## HfCoSi [Pnma]
PBEsol results
DOS within ~0.4 eV of E_F: 0.684 states/eV per atom

## Y3ZnAl2 [P4/mmm], Ni substituting for Al, 1 in 8
BEEF-vdW results
DOS within ~0.4 eV of E_F: 0.684 states/eV per atom

## Sr₂Au₄ZnAl₃ [P4̄m2]
r²SCAN results
DOS within ~0.4 eV of E_F: 0.468 states/eV per atom

## Y₂Cu₂GeSn [P3m1]
PBEsol results
remark: doubtful
DOS within ~0.4 eV of E_F: 0.208 states/eV per atom

## ScIr₂In [P4/mmm]
MVS results
DOS within ~0.4 eV of E_F: 0.209 states/eV per atom

## MnPd2In [Fm-3m], Mg substituting for Mn, 1 in 8
r²SCAN results
DOS within ~0.4 eV of E_F: 0.410 states/eV per atom
spin polarization near the Fermi level: -14.55 %
cell spin magnetic moment: 31.08 μ_B
largest atomic spin magnetic moment: 4.315 μ_B

## WAlC₂ [P3m1], Al_C⁰ (next to 1 Al and 3 W), cell size N_atoms = 36
PBEsol results
DOS within ~0.4 eV of E_F: 0.332 states/eV per atom

## Ni₃Cu₄ [R3m], Ag_Cu (site 1 of 4), dopant: Ag, 25%
r²SCAN results
DOS within ~0.4 eV of E_F: 0.705 states/eV per atom
spin polarization near the Fermi level: -53.96 %
cell spin magnetic moment: 1.857 μ_B
largest atomic spin magnetic moment: 0.804 μ_B

## cubic perovskite SrFeO3 [Pm-3m], Al substituting for Fe, 1 in 8
r²SCAN results
DOS within ~0.4 eV of E_F: 0.135 states/eV per atom
cell spin magnetic moment: 26.62 μ_B
largest atomic spin magnetic moment: 3.317 μ_B

## Ca₃Pd₇Ag₂ [C2/m]
rev-vdW-DF2 results
DOS within ~0.4 eV of E_F: 0.477 states/eV per atom

## Au₉Ag₂Sn [P4/mmm], Sn_Ag⁰, cell size N_atoms = 24
PBEsol results
DOS within ~0.4 eV of E_F: 0.338 states/eV per atom

## Hf₅Co₄Pd [P4/mmm], Pd_Hf⁰ (site 1 of 3), cell size N_atoms = 40
r²SCAN results
DOS within ~0.4 eV of E_F: 0.606 states/eV per atom
spin polarization near the Fermi level: 19.67 %
largest atomic spin magnetic moment: 1.454 μ_B

## Y2Au2Pb [P42/mnm]
HSE06 results
remark: doubtful
DOS within ~0.4 eV of E_F: 0.324 states/eV per atom

## Sn3Si4C3 [Cm]
LDA results
DOS within ~0.4 eV of E_F: 0.205 states/eV per atom

## ScCuGa₂ [P4/mmm], Lu_Sc, substitution level 1/8
HSE06 results
DOS within ~0.4 eV of E_F: 0.414 states/eV per atom

## Mo₂V₂S₅Te₃ [P3m1], neutral antisite vanadium on the Mo sublattice (next to 6 Te), cell size N_atoms = 36
r2SCAN+rVV10 results
DOS within ~0.4 eV of E_F: 0.338 states/eV per atom
spin polarization near the Fermi level: -16.78 %
cell spin magnetic moment: 7.186 μ_B
largest atomic spin magnetic moment: 1.141 μ_B